At the r2SCAN meta-GGA level, TiHfNbC3 (Imm2) shows a cell parameter a of 3.173 Å, a b-axis lattice constant of 4.490 Å, a c-axis lattice parameter of 9.517 Å, a ρ of 8.702 g/cc and an average nearest-neighbor distance of 2.221 Å.
At the DFT (PBEsol) level, MgAgZn (Imma) shows an electron-phonon resistivity at 300 K of 8.2 μΩ cm.